Calculated properties

According to harmonic transition-state theory on optB88-vdW//rev-vdW-DF2, the reaction AlH2(Me-amd)* → AlH(Me-amd)* + H* on Al/Ir-terminated IrAl(110) (Me-amd: N,N'-dimethylacetamidinate) (remark: the same calculation in rev-vdW-DF2 missed its lab check on barriers) has a base-10 logarithm of the reactive sticking coefficient at 300 °C of 0.0.

According to transition-state theory on ωB97M-V//r²SCAN+rVV10, the reaction Ru(dmbd)(CO)3 → Ru(dmbd)(CO)2* + CO (Ru(dmbd)(CO)3 = tricarbonyl(2,3-dimethylbutadiene)ruthenium) on amorphous Al2O3 surface with an OH density of 7.2 nm⁻² (10 Pa gas pressure, 1.11 nm² cell) (remark: r2SCAN+rVV10 missed its lab check on sticking probabilities; one patch of a glass that a learned potential made; the slab has a lower form) has an activation energy for reaction out of the adsorbed state from the Arrhenius equation at 250 °C of 1.44 eV, a lg(k/s⁻¹) for the reaction starting from the adsorbed state, 250 °C of -1.1, a decadic logarithm of the reverse reaction rate constant, k in s⁻¹, at 250 °C of 6.2 and a log10 of the reaction probability per impingement at T = 250 °C of -10.7.

According to scalar-relativistic PBE0, an isolated system of one neutral potassium atom and one neutral tungsten atom (lowest state found, E(AB) − E(A) − E(B)) (remark: not checked against measurements; lacks spin-orbit coupling, which matters here) has a potential energy of interaction with the atoms 1 Å apart of 144.4 eV, a potential energy of interaction with the atoms 1.1 Å apart of 93.90 eV, a potential energy of interaction with the atoms 1.2 Å apart of 62.07 eV, a potential energy of interaction with the atoms 1.3 Å apart of 41.57 eV, a potential energy of interaction with the atoms 1.4 Å apart of 28.09 eV and a potential energy of interaction with the atoms 1.5 Å apart of 18.92 eV.

At the r²SCAN-D4//ωB97X-D3(BJ) level, the appearance of H⁺ from gaseous NH2OH under electron impact (co-products: HONH + 2 e⁻) (parent molecule: hydroxylamine) shows a thermochemical threshold at 0 K of 16.95 eV.

According to LDA on PBEsol geometries, randomly distributed Co vacancies in CoSi (cobalt silicide) [P213, #198] (concentration 6% on the cobalt sublattice, 3.1 per 100 sites overall) has a N(EF) of 0.19 states/(eV atom).

At the r²SCAN molecular dynamics level, one impact of a neutral 25 eV He atom on clean (100) surface of tungsten (θ = 0° from the surface normal, impact parameter b = 0.42 Å (W, top layer) and 1.76 Å (W, depth 1.5 Å), T_slab = 0 K, depth = 0 at the topmost host atom, negative above) (remark: one trajectory, not a mean) shows a r(projectile–nearest atom) at t = 0.4 fs of 3.50 Å, a r(projectile–nearest atom) at t = 2.2 fs of 2.85 Å, a r(projectile–nearest atom) at t = 4.1 fs of 2.21 Å, a r(projectile–nearest atom) at t = 6 fs of 1.58 Å, a r(projectile–nearest atom) at t = 8.5 fs of 1.02 Å and a r(projectile–nearest atom) at t = 11 fs of 1.55 Å.

At the a collision-limit estimate on PBE0-D3(BJ) level, the gas-phase reaction Pd(EtCp)2 → Pd(EtCp) + EtCp (remark: not checked against measurements; a ground state's spin is unsure) shows a log10 of the upper-bound first-order rate constant (s⁻¹) in the high-pressure limit at 200 °C of -6.7, a log10 of the upper-bound first-order rate constant (s⁻¹) in the high-pressure limit at 300 °C of -1.9 and a log10 of the upper-bound first-order rate constant (s⁻¹) in the high-pressure limit at 400 °C of 1.4.

According to PBE0-D3(BJ), gaseous Nb(CH3)3Cl2 has a distance from the Nb center to the coordinated C atom of 2.135 Å, a distance from the Nb center to the coordinated Cl atom of 2.323 Å, a partial charge on the central Nb from intrinsic atomic orbitals of 1.41 e and a net Bader charge on the Nb center of 2.23 e.

According to binary-encounter-Bethe (BEB) theory on Hartree-Fock orbitals with an ωB97M-V threshold, gaseous W(iPr)Cl5 (name: pentachloro(isopropyl)tungsten) (remark: not checked against measurements; Hartree-Fock's electronic state may differ from DFT's) has a Maxwellian-averaged ionization rate coefficient at an electron temperature of 2 eV of 4e-16 m³/s, a Maxwellian-averaged ionization rate coefficient at an electron temperature of 3 eV of 3.9e-15 m³/s, a Maxwellian-averaged ionization rate coefficient at an electron temperature of 5 eV of 3e-14 m³/s and a Maxwellian-averaged ionization rate coefficient at an electron temperature of 10 eV of 1.7e-13 m³/s.

According to ωB97M-V without VV10//ωB97X-D3(BJ), gaseous B(NHMe)3 (name: tris(methylamino)borane) (remark: not checked against measurements) has a static electronic polarizability (αxx + αyy + αzz)/3 of 11.9 Å³.

At the r²SCAN + T-matrix and Boltzmann transport level, Ca on Zn's site in wurtzite ZnO [P63mc] (neutral, 1e20 defects/cm³) (remark: this method missed its lab check) shows a mode-averaged phonon scattering rate at 1.5 THz due solely to defect-induced mass disorder of 0.13 ns⁻¹, a mode-averaged phonon scattering rate at 2 THz due solely to defect-induced mass disorder of 0.43 ns⁻¹, a mode-averaged phonon scattering rate at 3 THz due solely to defect-induced mass disorder of 4.9 ns⁻¹ and a mode-averaged phonon scattering rate at 4 THz due solely to defect-induced mass disorder of 12 ns⁻¹.

According to hybrid DFT (HSE06), Li replacing Zn in InGaZnO4 (indium gallium zinc oxide) [P2/m, #10] (cation-ordered cell, minimum-energy defect configuration for every charge state) (remark: the supercell may bias an open shell's anisotropy; not checked against measurements) has a rate of change of formation energy with (001) in-plane biaxial tensile strain at charge 0 of 21 meV/% and a slope of defect formation energy vs. axial tensile strain, uniaxial stress in the [100] direction, q = 0 of -5 meV/%.

According to harmonic transition-state theory on RPBE//rev-vdW-DF2, the reaction MoCp(CO)3* → Mo(CO)3* + (Cp)* on Mo(110) (remark: DFT didn't follow the whole path) has a log₁₀ of the forward rate constant kf (s⁻¹) at 200 °C of -17.1, a log₁₀ of the forward rate constant kf (s⁻¹) at 300 °C of -11.8, a log₁₀ of the forward rate constant kf (s⁻¹) at 400 °C of -8.1 and a log10 of the reverse reaction rate per site in s⁻¹ at unit coverages and 300 °C of -7.4.

At the PBEsol on HSE06 geometries level, As at a substitutional site paired with a C vacancy in C [Fd-3m, #227] (charge 0, spin 1/2, about C2h symmetry, nucleus: C with 3 C at 1.51 to 1.55 Å and 1 As at 1.99 Å, 2.74 Å from the atom with the most spin, mean of 2 alike) shows a carbon-13 contact hyperfine coupling of -7.73 MHz, a dipolar ¹³C hyperfine coupling constant T (A∥ = a_iso + 2T) of -1.00 MHz and a Voronoi spin population of the atom of -0.006 electrons.

According to r²SCAN+rVV10, monoclinic (P21/c) ZrO2 with Sc on 12.5% of the cation sites and Ta on 12.5% of the cation sites (stress-free, one quasi-random Zr24Sc4Ta4O64 cell) has a lattice parameter β of the monoclinic cell of 99.1 ° and a cell volume normalised by the number of cation sites of 34.39 Å³.

According to DFT (r2SCAN), Si3N4 [P63/m, #176] (β-Si3N4 prototype, sheared along [-12-10] on (10-10), all other stresses zero) has a bond distance r_Si–N (bond with the largest elongation, shear strain 17.5%) of 1.769 Å, a bond distance r_Si–N (bond with the largest elongation, shear strain 21%) of 1.784 Å, a bond distance r_Si–N (bond with the largest elongation, shear strain 24.5%) of 1.805 Å, a bond distance r_Si–N (bond with the largest elongation, shear strain 26.2%) of 1.818 Å and a bond distance r_Si–N (bond with the largest elongation, shear strain 26.7%) of 1.820 Å.